Crystal & Method & Lowest principal value of ρe-ph at room temperature from the r2SCAN functional [μΩ-cm] & ρ_max/ρ_min over crystal directions in r2SCAN & ρph(77 K) from Ziman's formula with r2SCAN [μΩ-cm] & Temperature coefficient of the phonon-limited resistivity at room temperature in r2SCAN [% per K] & Electron transport lifetime τtr at room temperature (Drude model, r2SCAN) [fs] & Drude plasma frequency calculated with r2SCAN [eV] \\
\hline
rock-salt thorium nitride & r2SCAN & 21.23 & 1 & 2.64 & 0.39 & 5.2 & 6.67 \\